[DD-PBE0 on HSE06 geometries] Ge, substitutional Hg, at the measured lattice, charge -1, spin 1/2, about Cs symmetry, nucleus: Hg with 4 Ge at 2.50 to 2.59 Å, part of the defect, 2.59 Å from the atom with the most spin (remark: probably depends on the cell's size; sensitive to the k-mesh; the isotropic part lacks core polarization): isotropic hyperfine constant a_iso of mercury-199 = -166 MHz, anisotropic ¹⁹⁹Hg hyperfine constant b (A∥ = a + 2b) = 92.7 MHz